DFT results

gaseous In(SiH3)2⁻, anion of: bis(silyl)indium by ωB97M-V//ωB97X-D3(BJ) -> spin degeneracy of the electronic ground state 1
gaseous Nb(NEt2)⁻, anion of: (diethylamido)niobium by ωB97M-V//ωB97X-D3(BJ) -> spin degeneracy of the electronic ground state 4
gaseous Ta(NtBu)(OH), name: (tert-butylimido)(hydroxo)tantalum by ωB97M-V//ωB97X-D3(BJ) (remark: spin-contaminated) -> spin degeneracy of the electronic ground state 1
gaseous GeH(vinyl), name: hydrido(vinyl)germanium by ωB97M-V//ωB97X-D3(BJ) -> spin degeneracy of the electronic ground state 1
gaseous CF2I⁺, cation of: difluoroiodomethyl radical by ωB97M-V//ωB97X-D3(BJ) -> spin degeneracy of the electronic ground state 1
gaseous SiCl2(CH2CH2CH3) by ωB97M-V//ωB97X-D3(BJ) -> ground-state spin degeneracy 2S+1 2
gaseous CoMe(CO)⁺, cation of: carbonyl(methyl)cobalt by ωB97M-V//ωB97X-D3(BJ) -> spin degeneracy of the electronic ground state 4
gaseous HfH3⁻, anion of: hafnium trihydride by ωB97M-V//ωB97X-D3(BJ) (remark: a ground state's spin is unsure) -> spin degeneracy of the electronic ground state 1
gaseous IrCl(CO), name: carbonylchloroiridium by ωB97M-V//ωB97X-D3(BJ) -> spin degeneracy of the electronic ground state 3
gaseous CoCl2(PMe3) by ωB97M-V//PBE0-D3(BJ) (remark: a ground state's spin is unsure) -> ground-spin-state multiplicity 4
gaseous SnH2(SiH3)⁺, cation of: dihydrido(silyl)tin by ωB97M-V//ωB97X-D3(BJ) -> spin degeneracy of the electronic ground state 1
gaseous InMe(NMe3), name: methyl(trimethylamine)indium by ωB97M-V//ωB97X-D3(BJ) -> spin degeneracy of the electronic ground state 1
gaseous BiO⁻, anion of: bismuth monoxide by ωB97M-V//ωB97X-D3(BJ) -> spin degeneracy of the electronic ground state 3
gaseous Co(MeCp)(CO)⁻, anion of: carbonyl(methylcyclopentadienyl)cobalt by ωB97M-V//ωB97X-D3(BJ) (remark: spin-contaminated) -> spin degeneracy of the electronic ground state 2
gaseous MoO(CH3O)Cl2 by ωB97M-V//ωB97X-D3(BJ) -> ground-state spin degeneracy 2S+1 2
gaseous GeH(CF3), name: hydrido(trifluoromethyl)germanium by ωB97M-V//ωB97X-D3(BJ) -> spin degeneracy of the electronic ground state 1
gaseous Cr(acac)3⁻, anion of: tris(acetylacetonato)chromium by ωB97M-V//ωB97X-D3(BJ) (remark: a ground state's spin is unsure) -> spin degeneracy of the electronic ground state 5
gaseous PtH⁺, cation of: platinum monohydride by ωB97M-V//ωB97X-D3(BJ) (remark: spin-contaminated; the ion may have a lower form) -> spin degeneracy of the electronic ground state 1
gaseous OsO2Cl⁺, cation of: chlorodioxoosmium by ωB97M-V//ωB97X-D3(BJ) -> spin degeneracy of the electronic ground state 1
gaseous Al(NEt2)2⁻, anion of: bis(diethylamido)aluminium by ωB97M-V//ωB97X-D3(BJ) -> spin degeneracy of the electronic ground state 1
gaseous TiH, name: titanium monohydride by ωB97M-V//ωB97X-D3(BJ) -> spin degeneracy of the electronic ground state 4
gaseous IrO3⁻, anion of: iridium trioxide by ωB97M-V//ωB97X-D3(BJ) -> spin degeneracy of the electronic ground state 3
gaseous Fe(MeCp)2 by ωB97M-V//PBE0-D3(BJ) -> ground-spin-state multiplicity 1
gaseous MoHF3 by ωB97M-V//PBE0-D3(BJ) -> ground-spin-state multiplicity 3
gaseous PtBr4, name: platinum tetrabromide by ωB97M-V//ωB97X-D3(BJ) (remark: a ground state's spin is unsure) -> spin degeneracy of the electronic ground state 3
gaseous MoH2F, name: fluorodihydridomolybdenum by ωB97M-V//ωB97X-D3(BJ) -> spin degeneracy of the electronic ground state 4
gaseous NbH4⁻, anion of: niobium tetrahydride by ωB97M-V//ωB97X-D3(BJ) -> spin degeneracy of the electronic ground state 3
gaseous WF(OH), name: fluoro(hydroxo)tungsten by ωB97M-V//ωB97X-D3(BJ) (remark: a ground state's spin is unsure) -> spin degeneracy of the electronic ground state 3
gaseous Mo(NtBu)(NH2)⁺, cation of: amido(tert-butylimido)molybdenum by ωB97M-V//ωB97X-D3(BJ) -> spin degeneracy of the electronic ground state 3
gaseous [CuCl]2 by ωB97M-V//PBE0-D3(BJ) -> ground-spin-state multiplicity 1
gaseous Fe(dmae)2, dmae: 2-dimethylaminoethoxo by ωB97M-V//PBE0-D3(BJ) (remark: a ground state's spin is unsure) -> ground-spin-state multiplicity 5
gaseous Cr(CO)5(PMe3) by ωB97M-V//PBE0-D3(BJ) -> ground-spin-state multiplicity 1